First-principles data

MS-B86bl run on Pb4Te2BrCl3 (space group Cm) (remark: doubtful: it includes the strain energy of another functional's geometry) finished: excess enthalpy over a mechanical mixture of R-3m Pb2TeBr2 and R-3m Pb2TeCl2 = -0.414 meV per atom